Computed values

[r2SCAN] quartz (SiO2) (P3221, No. 154), N interstitial, total magnetic moment 0 μB for q = -1 and 1 μB for q = -2, metastable configuration at q = -1 (remark: a lower electronic state was found; one charge is never the lowest (negative U); from an extrapolated curve; such values missed their lab check): Franck–Condon relaxation energy in charge state -2 after a vertical transition from charge state -1 = 4.73 eV